Computed values

With r2SCAN meta-GGA, we obtain for Sc2MgS (space group R-3m) a density of states at the Fermi energy of 0.70 per eV per atom.
Calculations on Ni5As4 (space group C2/m) with r2SCAN meta-GGA yield a density of states at the Fermi energy of 0.57 per eV per atom.
With r2SCAN meta-GGA, we obtain for ZrPd9In2 (space group P4/mmm) a density of states at the Fermi energy of 0.45 per eV per atom.
Calculations on Sc5Se6 (space group C2/m) with r2SCAN meta-GGA yield a density of states at the Fermi energy of 0.48 per eV per atom.